Simulation summary

According to SevenNet-l3i5 (machine-learned potential), the (11-20) facet of Hg3 S1 Se1 Te1 [P3m1, #156] (8.9 Å thick) has a surface energy of 0.1 J/m².